First-principles data

In0.25Al0.625Ga0.125Sb/In0.75Al0.0625Ga0.1875As0.375Sb0.625 on AlSb(001) | HSE06+SOC | conduction-band edge of In0.75Al0.0625Ga0.1875As0.375Sb0.625 above that of In0.25Al0.625Ga0.125Sb: -1.011 eV | valence-band edge of In0.25Al0.625Ga0.125Sb above that of In0.75Al0.0625Ga0.1875As0.375Sb0.625: -0.094 eV | theoretical band gap of In0.25Al0.625Ga0.125Sb: 1.264 eV | theoretical band gap of In0.75Al0.0625Ga0.1875As0.375Sb0.625: 0.160 eV
stannite-type silver zinc tin sulfide (001) deposited on tetragonal palladium(II) selenide (001) | r²SCAN+rVV10 with HSE06 band edges | valence-band edge of Ag2ZnSnS4 above that of PdSe: -0.28 eV | conduction-band edge of Ag2ZnSnS4 above that of PdSe: 0.14 eV